Simulation summary

Au4Si (C2221) by DFT (r2SCAN) => intraband plasma frequency 2.84 eV, Fermi velocity vF (rms) 7.73 ×10⁵ m/s, product of electrical resistivity ρ and carrier mean free path λ 48.8 ×10⁻¹⁶ Ω m², smallest intraband plasma frequency 2.51 eV, largest principal plasma frequency 3.03 eV, ρλ along the most favorable axis 44.4 ×10⁻¹⁶ Ω m²
SrTa2Ir2 (I4/mmm) by DFT (r2SCAN) => mean Bader basin volume V_Bader of Sr 17.8 Å³, mean Bader basin volume V_Bader of Ta 16.2 Å³, mean Bader basin volume V_Bader of Ir 28.1 Å³
Li3OsH7 (Cm) by DFT (r2SCAN) => cohesive energy per atom with spin-orbit coupling (SOC) 2.98 eV atom⁻¹
PdSnS4 (P2/m) by r2SCAN+rVV10 shifted to the HSE06 gap => refractive index n for 589 nm light polarised normal to (001) 3.48, index of refraction along b at a wavelength of 589 nm 4.02, index of refraction for a-polarized light (589 nm) 4.16
Ni2SiP (Pmmn) by DFT (r2SCAN) => mean Bader basin volume V_Bader of Ni 11.0 Å³, mean Bader basin volume V_Bader of Si 13.0 Å³, mean Bader basin volume V_Bader of P 14.5 Å³
Y3Sc2 (C2/c) by DFT (r2SCAN) => magnetization 0.26 T, spin polarization ratio at the Fermi level -9 %
LiTl2V3F12 (R-3m) by r2SCAN+U => cell volume per atom 15.2 Å³/atom
Rh5Pt4 (I4/mmm) by DFT (r2SCAN) => Fermi-level DOS including spin-orbit effects 1.56 per eV per atom, cohesive energy per atom with spin-orbit coupling (SOC) 5.23 eV atom⁻¹
C5H4N2O5Pb (P21/c) by r2SCAN+rVV10 => energy separation ΔE to the next valence band 0.00 eV
Ti5SnN (Immm) by DFT (r2SCAN) => bulk modulus B0 138 GPa
C24H30O18P6Tb2 (P-1) by r2SCAN+rVV10 (remark: 4f levels left out) => E above hull 87 meV/atom, calculated density 2.25 g/cm^3
Cs2Rb2HgSb2 (R-3m) by r2SCAN+rVV10 => first-neighbor distance r(Hg–Sb) 2.66 Å, first-neighbor distance r(Rb–Sb) 3.61 Å, first-neighbor distance r(Cs–Hg) 3.90 Å
CuIr2O6 (P321) by r2SCAN+U => absolute local spin moment on Cu including SOC 0.79 μ_B, total spin moment M_spin with spin–orbit coupling (SOC) 1.77 μB per formula unit
Na4In3AlS8 (R-3m) by hybrid DFT (HSE06) => calculated band gap 2.73 eV
Mg8Ni (I4/mmm) by DFT (r2SCAN) => bulk modulus B0 43 GPa
CuV4O11 (Cm) by DFT (r2SCAN) => EFG Vzz (Cu) 14.9 ×10²¹ V/m², electric field gradient asymmetry η at the copper nucleus 0.45, magnitude of the Cu quadrupole coupling constant 79.1 MHz, highest Cu NQR frequency 40.9 MHz